DFT results

Q: What does r2SCAN give for BePtSi in F-43m?
A: The formation energy per atom is -0.5 eV atom⁻¹.

Task: estimate the r2SCAN result for CaO₂Rb₂ in Ibam.
Answer: net magnetization 0.0 μB per atom

Task: estimate the a calculation of effective masses (r2SCAN on HSE06+D3's structure, without spin-orbit coupling) result for Br₂CLa₂ in R-3m.
Answer: mean hole effective mass mh* 2.01 m0, conduction-band density of states effective mass 3.66 m0, lightest principal electron mass 0.48 m0, vertical energy gap from the conduction band edge to the next band up 2.24 eV, valence-band DOS effective mass 5.47 m0 and hole effective mass in the lightest direction 1.39 m0

Q: What does PBEsol give for Cs2TlIrBr6 in Fm-3m?
A: The formation energy per atom is -1.0 eV atom⁻¹.

Q: What does r2SCAN give for Ag₂MgZn in P4/mmm?
A: The electron-phonon resistivity at 300 K is 5 micro-ohm cm.

Task: estimate the r2SCAN result for IMoO₆Rb in Pna2₁.
Answer: ρ 4.56 g/cm^3, energy relative to competing phases -10 meV atom⁻¹ and cohesive energy 4.24 eV atom⁻¹

Task: estimate the the Bethe-Salpeter equation (on r2SCAN's bands, from HSE06's gap) result for CsHgCl3 in P4/mbm (gap: HSE06).
Answer: first bright exciton energy (based on the HSE06 gap) 1.98 eV

Task: estimate the r2SCAN result for NaLiPdS2 in Imm2.
Answer: formation energy per atom -0.9 eV atom⁻¹

Q: What does r2SCAN give for tetragonal MgMoO₆Sr₂?
A: The calculated Kane energy at the minimum direct band gap is 0.00 eV.

Q: What does r2SCAN+rVV10 give for Cd₂I₃InTe₂ in P3m1?
A: The net magnetization is 0.0 μB per atom.

Task: estimate the r2SCAN result for NaLiPdTe2 in Cmc21.
Answer: ρ 5.19 g/cm^3 and cohesive energy 3.05 eV atom⁻¹

Q: What does HSE06 give for Cl₂IRb in R-3m?
A: The calculated direct band gap is 3.49 eV.

Q: What does r2SCAN give for Sc6IrAlSn in P-6?
A: The maximum on-site magnetic moment is 0.27 Bohr magnetons, the magnetization is 0.14 T, the unsigned degree of spin polarisation at EF is 36 % and the FM stabilisation energy against the most favourable competing order is 5.3 meV per magnetic atom.

Q: What does r2SCAN give for Mn4FeNi in P4/mmm?
A: The net transport spin polarization along the majority-spin direction is -5 %, the minimum directional plasma frequency is 1.25 eV, the maximum directional plasma frequency ωp,max is 4.40 eV, the ρλ product is 12.4 10⁻¹⁶ Ω m², the resistivity × electron MFP, best axis is 8.7 10⁻¹⁶ Ω m² and the worst-axis ρλ product is 73.5 10⁻¹⁶ Ω m².

Task: estimate the PBEsol, Reuss's bound at 300 K result for AsLuPd in P-62m.
Answer: BR (300 K, PBEsol) 118.9 GPa

Task: estimate the the Bethe-Salpeter equation (on r2SCAN's bands) result for Hf(SO₄)₂·4H₂O in Fddd.
Answer: total oscillator strength of the lowest bright exciton 0.18 per nm³, exciton singlet–triplet splitting 122.2 meV, polarization-maximized oscillator strength of the lowest bright excitonic transition 0.5 per nm³, Bethe-Salpeter binding energy Eb of the first singlet exciton 1.613 eV, energy of the first bright exciton relative to the lowest singlet exciton 337 meV and offset above S1 of the lowest singlet exciton that is not optically dark 0.000 meV

Task: estimate the r2SCAN result for Au₃Li₂Sn in P-3m1.
Answer: electron-phonon resistivity at 300 K 17 micro-ohm cm

Q: What does the study of a defect (r2SCAN, against HSE06's band edges) give for a lithium interstitial defect in Be₂MgP₂ in P-3m1?
A: The defect formation energy at mid-gap under the most favorable growth conditions is 0.90 eV.

Task: estimate the r2SCAN result for BaF₆KSc in P3m1.
Answer: net magnetization 0.0 μB per atom

Q: What does r2SCAN give for Ga₅O₁₄Sm₃Ti in P3?
A: The V/N is 12 A^3/atom.

Q: What does r2SCAN+rVV10 give for CsPS₃SeSr in Pnma?
A: The shear modulus μ is 8.9 GPa and the modulus of elasticity is 23.3 GPa.

Q: What does r2SCAN give for NaThH4 in P4/mmm?
A: The electron-phonon resistivity at 300 K is 30 micro-ohm cm.

Q: What does r2SCAN+rVV10 give for AsN₃O₄Y₂ in P-1?
A: The V/N is 14 A^3/atom.

Task: estimate the r2SCAN+rVV10 result for AgCd2AlTe4 in I-42m.
Answer: V/N 32 A^3/atom